ThPtP (P-6m2) was studied in DFT-r2SCAN, where its formation energy equals -1.49 eV atom⁻¹.
Within DFT-PBEsol, lanthanum oxybromide (LaOBr) (P4/nmm, no. 129) (remark: without LO-TO splitting) is found to have a top zone-centre optical mode of 444 cm⁻¹.
TiP-type HfAs (P63/mmc) was studied in DFT-r2SCAN, where its mass per unit volume equals 10.65 g/cm³, its decomposition energy (negative if stable) equals -192 meV per atom, its atomisation energy per atom equals 5.77 eV atom⁻¹ and its D(E$_{F}$) equals 0.29 per eV per atom.
Within r²SCAN, for the best-conducting or the mean polarisation, L12 TiPd$_{3}$ (remark: above a zero of ε1 at 0.38 eV that is too damped to count) is found to have a lowest plasmon energy for the most conductive or the average polarisation of 9.15 eV.
Within DFT-r2SCAN, ZnSc$_{2}$O$_{4}$ (R3m, no. 160) is found to have a formation energy of -3.10 eV atom⁻¹.
wurtz-stannite Li$_{2}$CdSnS$_{4}$ was studied in r²SCAN+rVV10, where its electron DOS mass equals 0.29 m_e, its smallest principal value of the conduction-band effective mass tensor equals 0.24 m_e, its m*$_{e}$ along the heaviest axis equals 0.35 m_e, its vertical energy gap from the conduction band edge to the next band up equals 0.65 eV, its valence-band DOS effective mass equals 2.22 m_e and its m$_{h}$* along the lightest direction equals 1.27 m_e.
Within Slack's formula on r²SCAN+rVV10's elastic constants, Cs$_{2}$Zn$_{10}$P$_{3}$Br$_{13}$ (Cm, no. 8) is found to have a lattice thermal conductivity at 300 K from the Slack model of 0.5 W/m·K.
Ni$_{4}$Zn$_{3}$Ge$_{5}$ (P-43m, no. 215) was studied in DFT-PBEsol, where its mass per unit volume equals 7.55 g/cm³ and its D(E$_{F}$) equals 0.44 per eV per atom.
Within r²SCAN+rVV10, beta-sodium gallate is found to have a net spin moment of 0.00 μB/atom.
LiBiS$_{2}$ (R-3m, no. 166) was studied in DFT-r2SCAN, where its effective mass of electrons equals 0.33 m_e.
Within HSE06+D3, GaSiSe (R-3m, no. 166) is found to have a net spin moment of 0.00 μB/atom.
Within optB86b-vdW, ZrBrCl$_{2}$ (Cmcm, no. 63) is found to have a formation energy of -1.78 eV atom⁻¹.